Simulation summary

We ran r²SCAN on tetragonal Ta2MgF12 in No. 141 and found that its E_form is -3.55 eV per atom.

We ran r²SCAN on orthorhombic tantalum oxide phosphate in No. 19 and found that its E_form is -2.82 eV per atom.

When NbGaSi in Fdd2 is calculated with r²SCAN+rVV10, the E_form is -0.41 eV per atom.

When ScSeS in P21/c is calculated with r²SCAN, the E_form is -1.55 eV per atom.

We ran r²SCAN+rVV10 on rhombohedral SnGe3Se8O24 in No. 148 and found that its E_form is -1.18 eV per atom.

When Cu7S4 in P1 is calculated with r²SCAN, the E_form is -0.21 eV per atom.

We ran r²SCAN+rVV10 on hexagonal Ga4Sb3As in No. 186 and found that its E_form is -0.23 eV per atom.

We ran r²SCAN on tetragonal Ga2CoN3 in No. 115 and found that its E_form is -0.33 eV per atom.

When K4ZnO3 in P-1 is calculated with r²SCAN, the E_form is -1.39 eV per atom.

We ran r²SCAN+rVV10 on KBiO3 in R-3 and found that its E_form is -1.34 eV per atom.

We ran r²SCAN on tetragonal Ag32Li8IF39 in No. 75 and found that its E_form is -1.51 eV per atom.

When triclinic Be4Hg14GdLiSe20 in No. 1 is calculated with r²SCAN+rVV10, the E_form is -0.49 eV per atom.

We ran r²SCAN+rVV10 on monoclinic Ga2In12MnMgLiAs16 in No. 5 and found that its E_form is -0.38 eV per atom.

We ran r²SCAN+rVV10 on W2O4(P2O7) in Pnma and found that its E_form is -2.29 eV per atom.

We ran HSE on triclinic LuCs3H6 in No. 2 and found that its E_form is -0.33 eV per atom.

We ran HSEsol on trigonal titanium(IV) carbonate in No. 147 and found that its E_form is -1.98 eV per atom.

We ran r²SCAN on monoclinic Al4YC3N in No. 12 and found that its E_form is -0.63 eV per atom.

When orthorhombic CrAlSr2O5 in No. 46 is calculated with r²SCAN, the E_form is -3.01 eV per atom.

When monoclinic K16ZnO2C7N14 in No. 12 is calculated with r²SCAN+rVV10, the E_form is -0.73 eV per atom.

We ran r²SCAN+rVV10 on tetragonal Al7RbO2N6 in No. 119 and found that its E_form is -1.89 eV per atom.

We ran HSE on MgPH in Ama2 and found that its E_form is -0.41 eV per atom.

We ran r²SCAN+U+rVV10 on triclinic Cu3O4 in No. 2 and found that its E_form is -0.57 eV per atom.

We ran r²SCAN on orthorhombic KGdC2O6 in No. 26 and found that its E_form is -2.27 eV per atom.

When cubic Ir8Mg3Ge4 in No. 221 is calculated with r²SCAN, the E_form is -0.33 eV per atom.

When rhombohedral CoMg6O7 in No. 148 is calculated with HSE, the E_form is -2.61 eV per atom.

When orthorhombic CoMgSi in No. 62 is calculated with r²SCAN, the E_form is -0.31 eV per atom.

We ran r²SCAN on orthorhombic cadmium silicon diphosphide in No. 29 and found that its E_form is -0.29 eV per atom. As measured, CdSiP2 (I-42d) has a formation enthalpy of -108.8 kJ/mol.

We ran r²SCAN on Ti3Os5Ge2 in R-3m and found that its E_form is -0.52 eV per atom.

When tetragonal UThO4 in No. 123 is calculated with r²SCAN, the E_form is -3.92 eV per atom.

When orthorhombic TiZr3Ba8Se2S14 in No. 65 is calculated with vdW-DF3-opt2, the E_form is -2.01 eV per atom.

When monoclinic GeNbO3F in No. 14 is calculated with r²SCAN+rVV10, the E_form is -2.47 eV per atom.

When orthorhombic AuAgLi2O2 in No. 69 is calculated with HSEsol, the E_form is -1.03 eV per atom.